First-principles data

Calculations on CdAl₂SO₃ [R-3m, rhombohedral] with r²SCAN yield a density ρ of 4.734 g/cm^3, an average distance from each atom to its closest neighbor of 2.054 Å, a length of lattice vector a of 6.259 Å, a c-axis lattice parameter of 15.29 Å, a mean bond length at the O site for 4-fold coordination of 2.050 Å and a mean bond length at the S site for 4-fold coordination of 2.295 Å.
Calculations on the (11-20) In₂AsSb surface [P3m1, trigonal] (8.9 Å film) with GGA-PBEsol yield an IP of 4.93 eV.